DFT results

Pb₄GeTeS₄ [R3m]; HSE06; calculated minimum direct band gap: 0.88 eV